DFT results

Crystal & Symmetry & Functional & Result & measured \\
\hline
V$_2$O$_3$ & Pbcn & r2SCAN+U fit to orders & magnon bandwidth by the fit to orders 75 meV; Curie-Weiss temperature by the fit to orders 168 K; mean-field Curie temperature by the fit to orders 168 K; spin-wave stiffness by the fit to orders 62 meV Å² & V2O3 (R-3c): Curie-Weiss temperature = -600 K (powder, metallic state, below 400 K) \\
VSI & P2$_1$/m & r2SCAN+rVV10 fit to orders & magnon bandwidth by the fit to orders 485 meV; Curie-Weiss temperature by the fit to orders 1135 K; mean-field ordering temperature by the fit to orders 1135 K & - \\